Calculated properties

Tl4Sb4TeS7 [P1], (201) surface; r2SCAN+rVV10; surface energy 0.27 J/m2
tetragonal ordered Ti2MnIn0.5Al0.5 (210) [P-4m2]; r²SCAN; surface energy 2.04 J/m2
orthorhombic TiU (013) [Pmma]; GGA-PBEsol; surface energy 2.32 J/m2
TlCaCd4O(OH)6F5 [Pm], (010) surface; r2SCAN+rVV10; surface energy 0.89 J/m2